DFT results

| Crystal | Space group | Theory | Computed Eg [eV] |
|---|---|---|---|
| Cs2GeSb2 | Ibam | hybrid DFT (HSE06) | 1.03 |